Computed values

With HSE06 hybrid DFT, we obtain for SrLa2S2F4 (No. 139) a theoretical bandgap of 2.7 eV.